## K4AtO6 (#167)
DFT-r2SCAN results
volume: 19 Å³/atom